Computed values

formula; space group; case; experiment; functional; remark; surface energy [J/m²]
CrB; Cmcm; (001) surface, 8.7 Å film; -; r2SCAN; doubtful: it includes the strain energy of another functional's geometry; 3.72
rhombohedral Lu2PBi; R-3m, no. 166; (11-20) slab, 8.0 Å film; -; PBE; doubtful: it includes the strain energy of another functional's geometry; 1.05
tetragonal MnFePdNi; P4mm, no. 99; (110) slab, 3.8 Å film; -; SevenNet-0 (machine-learned potential); -; 1.17
trigonal In2AlP2As; P3m1, no. 156; (11-20) slab, 8.2 Å film; -; PBEsol; -; 0.65
orthorhombic monostrontium ruthenate; -; (001) slab, 8.3 Å film; -; PBE+rVV10L; doubtful: it includes the strain energy of another functional's geometry; 1.30
tetragonal FeCo2Ni3; P4mm, no. 99; (110) slab, 3.5 Å film; -; r2SCAN; doubtful: it includes the strain energy of another functional's geometry; 2.45
rhombohedral Si2CGe; R3m, no. 160; (11-20) slab, 6.8 Å film; -; PBEsol; -; 0.66
gold (Au); -; (001) slab, 12.5 Å film; Au (fcc, Fm-3m): mean surface energy 1.4 J/m²; MACE-MPA-0 (machine-learned potential); -; 0.88
Zr2AlC MAX phase; -; (11-20) slab, 4.9 Å film; -; r2SCAN; -; 2.14
LuCoTeSe; P3m1; (11-20) surface, 7.5 Å film; -; revPBE; doubtful: it includes the strain energy of another functional's geometry; 0.66
tetragonal CaZnBiF; P4/nmm, no. 129; (100) slab, 4.2 Å film; -; PBEsol; -; 0.40
orthorhombic BiSbSe3; Pnma, no. 62; (100) slab, 5.8 Å film; -; MACE-MPA-0 (machine-learned potential); -; 0.05
rhombohedral elemental antimony; R-3m, no. 166; (0001) slab, 18.4 Å film; -; PET-OMat-S (machine-learned potential); -; 0.19
rhombohedral TiVC2; R-3m, no. 166; (10-10) slab, 3.5 Å film; -; MACE-MPA-0 (machine-learned potential); -; 2.84
trigonal InGaNAs; P3m1, no. 156; (11-20) slab, 7.5 Å film; -; PET-OMat-S (machine-learned potential); -; 0.43
monoclinic ordered Cd0.25Zn0.75O; Cm, no. 8; (010) slab, 8.3 Å film; -; PBEsol; -; 0.89
orthorhombic Al3P2As; Imm2, no. 44; (100) slab, 7.8 Å film; -; PBE+D3; doubtful: it includes the strain energy of another functional's geometry; 1.00
B20 iron monosilicide; -; (001) slab, 11.1 Å film; -; r2SCAN; doubtful; 2.69
cubic BaMg2Tl; Fm-3m, no. 225; (110) slab, 8.1 Å film; -; PBE+D3(BJ); doubtful: it includes the strain energy of another functional's geometry; 0.61
ferroelectric orthorhombic hafnium dioxide; -; (100) slab, 7.8 Å film; -; LDA; doubtful: it includes the strain energy of another functional's geometry; 1.93
ilmenite-type ZnTiO3; R-3; (0001) surface, 18.4 Å film; -; PBE+U; doubtful: it includes the strain energy of another functional's geometry; 0.76
hexagonal BiPd; P63/mmc, no. 194; (11-20) slab, 8.5 Å film; -; LDA; doubtful: it includes the strain energy of another functional's geometry; 0.94
rhombohedral Ni2Al5; R-3m, no. 166; (11-20) slab, 4.3 Å film; -; EAM (force field); -; 1.43
rhombohedral AlTaCSi; R3m, no. 160; (11-20) slab, 4.6 Å film; -; PBE; -; 1.93